Calculated properties

| Crystal | Space group | Functional | Volume [Å³ per atom] |
|---|---|---|---|
| Sc4Ag2ZnCd | C2/m | r2SCAN | 20.1 |